Computed values

According to SevenNet-l3i5 (machine-learned potential), tetragonal CoPt2Si6 in I4/mmm, #139 ([100]–[001] shear strain: +6.75%) has a strain energy E_s of 7.058 meV atom⁻¹ and a τ_shear of 2.282 GPa.

At the DFT-PBEsol level, trigonal ordered Ga0.75Al0.25As in P3m1, #156 (biaxial ε_∥ = +0.5%, (0001) plane) shows a strain energy E_s of 0.575 meV atom⁻¹ and an average of the two in-plane principal stresses (tension taken as positive) of 0.807 GPa.

At the PET-OMat-S (machine-learned potential) level, HfMn6Sn6 in P6/mmm (+1.5% uniaxial strain along [0001], other dimensions held) shows a strain energy E_s of 2.361 meV atom⁻¹ and an applied uniaxial stress (σ > 0 for tension) of 2.789 GPa.

According to DFT-PBEsol, Chevrel-phase LiMo6Se8 (uniaxially strained by +3% along [1-100], zero transverse strain) has a strain energy E_s of 3.418 meV atom⁻¹ and an applied uniaxial stress (σ > 0 for tension) of 1.827 GPa.

At the DFT (LDA) level, ε-InSe in P-6m2 (+3% biaxial strain in the (0001) plane, other dimensions held) shows a strain energy E_s of 13.79 meV atom⁻¹ and an average of the two in-plane principal stresses (tension taken as positive) of 2.493 GPa.

At the DFT-PBE level, tetragonal BaTiO3 in P4mm (-3% uniaxial strain along [001], other dimensions held) shows a strain energy E_s of 4.178 meV atom⁻¹ and an applied uniaxial stress (σ > 0 for tension) of -3.218 GPa.

At the rigid-ion Morse (force field) level, rhombohedral BaFe2TiO6 in R3, #146 (uniaxial strain ∥ [0001]: +2%) shows a strain energy E_s of 3.252 meV atom⁻¹ and an applied uniaxial stress (σ > 0 for tension) of 4.378 GPa.

At the PET-OMAD-S+D3(BJ) (machine-learned potential) level, alpha-PbO2 in Pbcn (+1% biaxial strain in the (100) plane) shows a strain energy E_s of 0.693 meV atom⁻¹ and an average of the two in-plane principal stresses (tension taken as positive) of 0.836 GPa.

According to PET-OMAD-S (machine-learned potential), tetragonal strontium hafnium oxide (SrHfO3) in P4/mbm, #127 (biaxial ε_∥ = -4.5%, (110) plane) has a strain energy E_s of 74.33 meV atom⁻¹ and an average of the two in-plane principal stresses (tension taken as positive) of -21.27 GPa.

According to PET-OMat-S+D3(BJ) (machine-learned potential), B20 CoGe in P213 (+5.4% shear strain between [001] and [110]) has a strain energy E_s of 10.17 meV atom⁻¹ and a τ_shear of 5.016 GPa.

At the rigid-ion Morse (force field) level, trigonal ordered Mg0.5Zn0.5O in P3m1, #156 (biaxial ε_∥ = -0.75%, (0001) plane) shows a strain energy E_s of 0.660 meV atom⁻¹ and an average of the two in-plane principal stresses (tension taken as positive) of -1.221 GPa.

According to GFN1-xTB (tight binding), trigonal ordered Al0.5Ga0.5P in P3m1, #156 (biaxial ε_∥ = +2%, (0001) plane) has a strain energy E_s of 8.191 meV atom⁻¹ and an average of the two in-plane principal stresses (tension taken as positive) of 2.874 GPa.

According to PET-OMAD-S (machine-learned potential), hexagonal LuCuSn in P63mc, #186 (under biaxial strain of +1.6% in the (10-10) plane, other dimensions fixed) has a strain energy E_s of 5.387 meV atom⁻¹ and an average of the two in-plane principal stresses (tension taken as positive) of 2.591 GPa.

At the CHGNet 0.3.0 (machine-learned potential) level, orthorhombic NbWTi2O8 in Immm, #71 (uniaxially strained by +4.5% along [100], zero transverse strain) shows a strain energy E_s of 20.71 meV atom⁻¹ and an applied uniaxial stress (σ > 0 for tension) of 12.99 GPa.

At the PET-OMAD-S (machine-learned potential) level, a 2D form of PdPtAsI (strained +2% along both in-plane axes) shows a strain energy E_s of 9.104 meV atom⁻¹ and an average in-plane stress (tensile positive) of 2.050 N/m.

At the DFT (LDA) level, monoclinic InBAl2As4 in Pm, #6 (uniaxial strain ∥ [100]: -1.6%) shows a strain energy E_s of 1.560 meV atom⁻¹ and an applied uniaxial stress (σ > 0 for tension) of -1.427 GPa.

At the DFT-PBEsol level, orthorhombic PbHg2ZnTe4 in Pmm2, #25 (under biaxial strain of +1% in the (001) plane, other dimensions fixed) shows a strain energy E_s of 1.579 meV atom⁻¹ and an average of the two in-plane principal stresses (tension taken as positive) of 0.774 GPa.

According to PET-OMat-S (machine-learned potential), tetragonal YScN2 in P4/mmm, #123 (uniaxial strain ∥ [100]: -1.5%) has a strain energy E_s of 3.023 meV atom⁻¹ and an applied uniaxial stress (σ > 0 for tension) of -4.884 GPa.

At the PET-OMAD-S (machine-learned potential) level, rhombohedral ScTaC2 in R-3m, #166 (biaxial ε_∥ = +0.8%, (0001) plane) shows a strain energy E_s of 2.168 meV atom⁻¹ and an average of the two in-plane principal stresses (tension taken as positive) of 3.757 GPa.

At the PET-OMAD-S (machine-learned potential) level, orthorhombic Zr2NbRu3Si3 in Amm2, #38 (uniaxial strain ∥ [010]: -3%) shows a strain energy E_s of 10.36 meV atom⁻¹ and an applied uniaxial stress (σ > 0 for tension) of -7.470 GPa.

According to Stillinger-Weber (force field), cubic zinc(II) sulfide ([001]–[110] shear strain: +2.4%) has a strain energy E_s of 0.855 meV atom⁻¹ and a τ_shear of 0.587 GPa.

According to AM05, orthorhombic CuInSTe in I212121, #24 ([100]–[010] shear strain: +1.2%) has a strain energy E_s of 0.361 meV atom⁻¹ and a τ_shear of 0.381 GPa.

According to DFT-PBE, Ti2CSn MAX phase ([11-20]–[1-100] shear strain: +0.75%) has a strain energy E_s of 0.216 meV atom⁻¹ and a τ_shear of 0.628 GPa.

At the PET-OMAD-S (machine-learned potential) level, CuPt-ordered In0.5Al0.5P (biaxial ε_∥ = -3%, (0001) plane) shows a strain energy E_s of 19.81 meV atom⁻¹ and an average of the two in-plane principal stresses (tension taken as positive) of -4.815 GPa.